DFT results

crystal & space group & case & method & remark & result & experimental value \\
\hline
hcp Ca & P6$_3$/mmc & - & DFT-r2SCAN & - & DOS within ~0.2 eV of E$_F$ 1.103 states/eV per atom; mean magnitude of the group velocity on the Fermi surface 4.205 10⁵ m/s; relative total energy (I4/mmm phase taken as zero) -12.59 meV per atom & - \\
GdGa2AlO6 & Cm & - & DFT-PBEsol & - & avg. NN distance at the Gd site (6 neighbors) 2.258 angstrom & - \\
Sn$_2$ZrGeSi$_2$N$_8$ & Pm & uniaxially strained by -3% along [001] & DFT-PBE & - & average volume per atom 14.0 A^3/atom & - \\
WO3 & Pm-3m & +0.5% biaxial strain in the (001) plane & DFT-PBEsol & - & E$_{strain}$ 1.314 meV per atom; mean in-plane normal stress in the tension-positive convention 3.313 GPa & - \\
alpha-berlinite (AlPO$_4$) & - & at p = 15 GPa & DFT-PBE & - & cell parameter a 4.526 angstrom; c 10.60 angstrom; mass density 3.231 g cm⁻³; mean NN distance 1.574 angstrom; shortest center-to-vertex distance in the O coordination polyhedron 1.540 angstrom; longest O bond length in the first coordination shell 1.543 angstrom & AlPO4 (berlinite (α-quartz type), P3121) at ambient pressure: density = 2.618 g/cm³ (298 K, X-ray diffraction); AlPO4 (berlinite, P3121) at ambient pressure: a = 4.942 Å (298 K, X-ray diffraction) \\
Mn$_3$Si & Pm$\bar{3}$m & constrained to the Ni$_3$Si lattice & DFT (LDA) & - & net magnetic moment μ 1.01 μB/atom & - \\
AgZr$_2$ & I4/mmm & - & DFT-PBEsol & - & formation enthalpy -0.12 eV per atom & - \\
Ag2H6SeSO10 & P1 & - & MACE-MPA-0 (machine-learned potential) & without LO-TO splitting & highest optical phonon frequency at Γ 3176 cm-1 & - \\
GaInLi$_2$O$_4$ & P2/m & - & DFT-PBEsol & - & G$_{VRH}$ 62.88 GPa; Hill Young's modulus E$_H$ 159.8 GPa; Poisson's ratio (Hill) 0.271; longitudinal wave velocity of the polycrystalline aggregate 6.027 km s⁻¹; shear sound speed (polycrystalline) 3.380 km s⁻¹ & - \\
Fe2Ga & Cmmm & on the lattice of Fe2Sn & DFT-PBE & - & net magnetic moment μ 0.00 μB/atom & - \\
AlIn$_4$Sb$_5$ & Imm2 & - & PET-OMAD-S (machine-learned potential) & - & formation enthalpy -0.08 eV per atom & - \\
YSc3In2N6 & Cm & -2.25% uniaxial strain along [100] & DFT-PBE & - & longest In bond length in the first coordination shell 2.417 angstrom; strain averaged over the two transverse directions 0.670 % & - \\